rev-vdW-DF2 predicts that the reaction NH3* + O* → NH2* + OH* on Si-terminated CoSi2(111) has a N-H distance in the transition state (breaking bond) of 1.33 Å, a H-O distance in the transition state (forming bond) of 1.20 Å, a magnitude of the transition state's imaginary frequency (rigid slab) of 875 cm-1 and a net Bader charge on the adsorbate in the transition state of -1.43 e.

rev-vdW-DF2 predicts that the reaction CH3C(N)NH2* → CH3C(N)NH* + H* on Al/Co-terminated CoAl(110) has a N-H distance in the transition state (breaking bond) of 1.43 Å, a magnitude of the transition state's imaginary frequency (rigid slab) of 1336 cm-1, a net Bader charge on the adsorbate in the transition state of -1.42 e and a zero-point correction to the forward barrier of -0.20 eV.

rev-vdW-DF2 predicts that the dissociation of adsorbed NH2NH into adsorbed NHNH and H on Rh(111) has a N-H distance in the transition state (breaking bond) of 1.54 Å, a magnitude of the transition state's imaginary frequency (rigid slab) of 1003 cm-1, a net Bader charge on the adsorbate in the transition state of -0.26 e and a zero-point correction to the forward barrier of -0.26 eV.

rev-vdW-DF2 gives *Mo(NH)Cl → *Mo(HCl)N on β-Mo2N(001) (Mo/N termination) (remark: a lower path, on which other bonds change too, may exist; a much lower path may exist) a N-H distance in the transition state (breaking bond) of 4.37 Å, a Cl-H distance in the transition state (forming bond) of 1.31 Å, a magnitude of the transition state's imaginary frequency (rigid slab) of 27 cm-1, a net Bader charge on the adsorbate in the transition state of -0.45 e and a zero-point correction to the forward barrier of -0.12 eV.

rev-vdW-DF2 gives Ti(NH3)Br4* → Ti(NH2)Br4* + H* on N/Ti-terminated TiN(100) (remark: a much lower path may exist) a N-H distance in the transition state (breaking bond) of 1.40 Å, a magnitude of the transition state's imaginary frequency (rigid slab) of 1418 cm-1, a net Bader charge on the adsorbate in the transition state of -0.71 e and a zero-point correction to the forward barrier of -0.16 eV.

rev-vdW-DF2 predicts that the reaction step Ta(NH2)I(ad) → Ta(HI)(NH)(ad) over ε-TaN(10-11) with nitrogen termination has a N-H distance in the transition state (breaking bond) of 2.40 Å, a I-H distance in the transition state (forming bond) of 1.65 Å, a magnitude of the transition state's imaginary frequency (rigid slab) of 385 cm-1, a net Bader charge on the adsorbate in the transition state of 0.47 e and a zero-point correction to the forward barrier of -0.21 eV.

rev-vdW-DF2 predicts that the reaction CHNH2* → CHNH* + H* on Si-terminated PtSi(011) (axes b < a < c) has a N-H distance in the transition state (breaking bond) of 1.49 Å, a magnitude of the transition state's imaginary frequency (rigid slab) of 1211 cm-1, a net Bader charge on the adsorbate in the transition state of -0.65 e and a zero-point correction to the forward barrier of -0.20 eV.

rev-vdW-DF2 predicts that NH2* → NH* + H* on the Si-terminated TaSi2(10-12) surface (remark: the surface itself rearranges) has a N-H distance in the transition state (breaking bond) of 1.44 Å, a magnitude of the transition state's imaginary frequency (rigid slab) of 1334 cm-1, a net Bader charge on the adsorbate in the transition state of -1.10 e and a zero-point correction to the forward barrier of -0.20 eV.

rev-vdW-DF2 predicts that the dissociation of adsorbed CHNH into adsorbed HCN and H on W(110) has a N-H distance in the transition state (breaking bond) of 1.34 Å, a magnitude of the transition state's imaginary frequency (rigid slab) of 1311 cm-1, a net Bader charge on the adsorbate in the transition state of -1.32 e and a zero-point correction to the forward barrier of -0.18 eV.

rev-vdW-DF2 gives CH2NH* → CH2N* + H* on Co/Si-terminated CoSi(100) a N-H distance in the transition state (breaking bond) of 1.56 Å, a magnitude of the transition state's imaginary frequency (rigid slab) of 1354 cm-1, a net Bader charge on the adsorbate in the transition state of -0.96 e and a zero-point correction to the forward barrier of -0.23 eV.

rev-vdW-DF2 predicts that the reaction NH2* + O* → NH* + OH* on the Ir(211) surface (remark: the barrier may be too low, as DFT didn't follow the whole path; a much lower path may exist) has a N-H distance in the transition state (breaking bond) of 1.41 Å, a H-O distance in the transition state (forming bond) of 1.14 Å, a magnitude of the transition state's imaginary frequency (rigid slab) of 863 cm-1, a net Bader charge on the adsorbate in the transition state of -0.86 e and a zero-point correction to the forward barrier of -0.14 eV.

rev-vdW-DF2 predicts that NH_ads → H_ads + N_ads on θ-CuAl2(001), Al-terminated has a N-H distance in the transition state (breaking bond) of 1.48 Å, a magnitude of the transition state's imaginary frequency (rigid slab) of 1523 cm-1, a net Bader charge on the adsorbate in the transition state of -2.31 e and a zero-point correction to the forward barrier of -0.20 eV.

rev-vdW-DF2 predicts that HN(CH3)2_ad → N(CH3)2_ad + H_ad on IrSi (011) (Si-terminated, axes b < a < c) has a N-H distance in the transition state (breaking bond) of 1.47 Å, a magnitude of the transition state's imaginary frequency (rigid slab) of 1075 cm-1, a net Bader charge on the adsorbate in the transition state of -0.35 e and a zero-point correction to the forward barrier of -0.23 eV.

rev-vdW-DF2 gives the breakup of surface-bound Hf(NH) into an adsorbed HfN fragment and one hydrogen adatom on the hafnium/nitrogen-terminated (100) face of HfN (remark: the program warned about an electronic state; the barrier may be too low, as DFT didn't follow the whole path) a N-H distance in the transition state (breaking bond) of 1.45 Å, a magnitude of the transition state's imaginary frequency (rigid slab) of 1326 cm-1, a net Bader charge on the adsorbate in the transition state of -0.41 e and a zero-point correction to the forward barrier of -0.10 eV.

rev-vdW-DF2 predicts that the dissociation of adsorbed CNH into adsorbed CN and H on Mo(110) has a N-H distance in the transition state (breaking bond) of 1.34 Å, a magnitude of the transition state's imaginary frequency (rigid slab) of 1209 cm-1, a net Bader charge on the adsorbate in the transition state of -1.17 e and a zero-point correction to the forward barrier of -0.18 eV.

rev-vdW-DF2 predicts that the reaction NH2* + O* → NH* + OH* on Ru/Si-terminated CsCl-type RuSi(110) has a N-H distance in the transition state (breaking bond) of 1.35 Å, a H-O distance in the transition state (forming bond) of 1.18 Å, a magnitude of the transition state's imaginary frequency (rigid slab) of 1018 cm-1, a net Bader charge on the adsorbate in the transition state of -1.93 e and a zero-point correction to the forward barrier of -0.14 eV.

rev-vdW-DF2 gives formation of NH2* and HBr* from NH3* and Br* on Al-terminated γ-TiAl(110) a N-H distance in the transition state (breaking bond) of 1.71 Å, a H-Br distance in the transition state (forming bond) of 1.54 Å, a magnitude of the transition state's imaginary frequency (rigid slab) of 329 cm-1, a net Bader charge on the adsorbate in the transition state of -0.87 e and a zero-point correction to the forward barrier of -0.17 eV.

rev-vdW-DF2 gives CH2NH2* → CH2NH* + H* on the Si/Ti-terminated C54-TiSi2(131) surface (lattice parameters a < b < c) a N-H distance in the transition state (breaking bond) of 1.55 Å, a magnitude of the transition state's imaginary frequency (rigid slab) of 744 cm-1, a net Bader charge on the adsorbate in the transition state of -1.14 e and a zero-point correction to the forward barrier of -0.22 eV.

rev-vdW-DF2 predicts that the reaction NH3* + O* → NH2* + OH* on Ni/Si-terminated NiSi(111) has a N-H distance in the transition state (breaking bond) of 1.28 Å, a H-O distance in the transition state (forming bond) of 1.25 Å, a magnitude of the transition state's imaginary frequency (rigid slab) of 883 cm-1, a net Bader charge on the adsorbate in the transition state of -1.47 e and a zero-point correction to the forward barrier of -0.13 eV.

rev-vdW-DF2 gives the reaction NH3* + O* → NH2* + OH* on the Al/Ni-terminated NiAl(110) surface a N-H distance in the transition state (breaking bond) of 1.39 Å, a H-O distance in the transition state (forming bond) of 1.14 Å, a magnitude of the transition state's imaginary frequency (rigid slab) of 527 cm-1, a net Bader charge on the adsorbate in the transition state of -1.47 e and a zero-point correction to the forward barrier of -0.13 eV.

rev-vdW-DF2 predicts that the step NH3* + O* → NH2* + OH* on Ru(0001) with a preadsorbed O coverage of 11.8 nm⁻² (1.02 nm² cell) has a N-H distance in the transition state (breaking bond) of 2.00 Å, a H-O distance in the transition state (forming bond) of 0.99 Å, a magnitude of the transition state's imaginary frequency (rigid slab) of 212 cm-1, a net Bader charge on the adsorbate in the transition state of -0.63 e and a zero-point correction to the forward barrier of -0.08 eV.

rev-vdW-DF2 predicts that Br* + NH3* → HBr* + NH2* on Si-terminated NbSi2(10-12) has a N-H distance in the transition state (breaking bond) of 1.63 Å, a H-Br distance in the transition state (forming bond) of 1.56 Å, a magnitude of the transition state's imaginary frequency (rigid slab) of 343 cm-1, a net Bader charge on the adsorbate in the transition state of -0.70 e and a zero-point correction to the forward barrier of -0.18 eV.